First-principles data

| Crystal | System | Functional | Remark | k$_{B}$ T² d ln k$_{des}$/dT for molecular desorption at 250 °C [eV] | log10 k$_{des}$ (k$_{des}$ in s⁻¹) for desorption of the intact molecule at 150 °C | log10 k$_{des}$ (k$_{des}$ in s⁻¹) for desorption of the intact molecule at 250 °C | log10 k$_{des}$ (k$_{des}$ in s⁻¹) for desorption of the intact molecule at 350 °C |
|---|---|---|---|---|---|---|---|
| methylated amorphous SiO2 (a model of SiOCH), with 2.8 Si-CH3 and 1.4 OH per nm² | bis(ethylcyclopentadienyl)ruthenium adsorbed on a full inhibitor layer of 1,3-dimethylimidazol-2-ylidene (bound by IMe + H* → C5H9N2*; 0.7 per nm²), 1.45 nm² cell | transition-state theory on optB88-vdW//r2SCAN+rVV10 | not checked against measurements; one patch of a glass that a learned potential made; the slab may have a lower form; with estimated vibrations | 1.04 | 5.8 | 8.2 | 9.8 |